| Formula | Space group | Method | Theoretical energy gap [eV] |
|---|---|---|---|
| O1-NiO2 | P-3m1 | HSE06+D3(BJ) | 2.3 |
| RbCsGaF5 | Pmmm | DFT-HSE06 | 7.9 |
| Mg4Bi2O | I4/mmm | HISS+SOC | 0.5 |
| Si5Ge3 | P1 | DFT-r2SCAN | 0.0 |